First-principles data

r²SCAN+rVV10 predicts that a slab model of the orthorhombic Pca21 Hf₀.₅Zr₀.₅O₂ (001) surface (free-standing, 2 cation layers) (2 H₂O adsorbed per side and 1 H⁺ moved to the negative side from the positive side for every 26 Å², alternately stacked Hf and Zr planes, polar direction parallel to c) (remark: not checked against measurements) has a mean bond length of O bound to 2 cations (at the polarization's positive face) of 2.01 Å, a mean Bader charge of O bound to 2 cations (at the polarization's positive face) of -1.29 e, a mean bond length of OH bound to 2 cations (at the polarization's positive face) of 2.17 Å and a mean Bader charge of OH bound to 2 cations (at the polarization's positive face) of -0.68 e.